Ta3N5 (C2/m): theory against experiment

Density
- calculated, r2SCAN: 9.89 g/cm³
- lab: 10.04 g/cm³ (Ti3O5 type, calculated from lattice constants, electron diffraction)